Computed values

r²SCAN run on Al2 La2 Mg1 S7 (P-42_1m, #113) finished: total magnetic moment per atom = 0.00 μB/atom
r²SCAN run on Na6AuSc5O12 (C2/m) finished: total magnetic moment per atom = 0.00 μB/atom
GGA-PBE run on Cs1 La4 Sb2 (P4/mmm, #123) finished: total magnetic moment per atom = 0.00 μB/atom
r²SCAN run on Nb1 Pt5 Si1 (P4/mmm, #123) finished: total magnetic moment per atom = 0.00 μB/atom
r²SCAN run on Na2CrTiN4 (I-4) finished: total magnetic moment per atom = 0.00 μB/atom
r2SCAN+rVV10 run on Au2 Sc1 (I4/mmm, #139) finished: total magnetic moment per atom = 0.00 μB/atom
r²SCAN run on Ir2 Ni2 Os1 Pt1 (P4/mmm, #123) finished: total magnetic moment per atom = 0.35 μB/atom
r2SCAN+rVV10 run on SrS3 (P-421m) finished: total magnetic moment per atom = 0.00 μB/atom